Simulation summary

At the r2SCAN level, the (010) surface of La3Pt2Ge4 in C2/m (6.5 Å film) shows a WF of 3.72 eV.

According to HISS, a (100)-oriented film of Al8Mo2Nb (~14 Å thick, indexed on the ordered crystal's axes, outermost Al replaced by Co) (remark: doubtful) has a WF of 4.63 eV.

According to HSE06, the (110) surface of Hf3Ru2Ir in P4/mmm (9.2 Å film) has a calculated E_gap of 0.00 eV.

At the r2SCAN level, the neutral Ni self-interstitial in BiNi2Y5 in Fmmm, no. 69 (supercell size: 32 atoms) shows a maximum host-atom displacement of 0.447 Å.